Simulation summary

Task: estimate the hybrid DFT (HSE06) result for the (Sc_{Si}–Cl_{C}) defect complex in 4H-silicon carbide (4H polytype, charge +1, spin 1/2, on the quasi-cubic site of C and the quasi-cubic site of Si, about Cs symmetry, nucleus: Si with 4 C at 1.87 to 1.90 Å, 3.15 Å from the atom with the most spin, mean of 2 alike).
Answer: Voronoi spin population of the atom 0.018 electrons, spin-up minus spin-down s occupation in the atom's PAW sphere 0.003 electrons, p-orbital spin population in the atom's PAW sphere 0.003 electrons and d-orbital spin population in the atom's PAW sphere 0.003 electrons

Q: What does r2SCAN on HSE06 geometries give for the (W_{Hf}–Al_{Hf}) defect complex in ordered Hf₀.₅Zr₀.₅O₂ in Pc (polar orthorhombic phase, Hf and Zr in alternate (001) planes, charge 0, spin 1/2, about C1 symmetry, nucleus: W with 7 O at 1.89 to 2.29 Å, part of the defect and with the most spin)?
A: The Voronoi spin population of the atom is 0.732 electrons.